Calculated properties

1. (100)-oriented ε-InAu3 surface, 7.1 Å thick film: PW91 density of states within about 0.2 eV of the Fermi level 0.436 states/eV per atom